Simulation summary

crystal	symmetry	method	calculated band gap [eV]
Hf3Zr3NiSb2	P-62m	PBEsol	0.00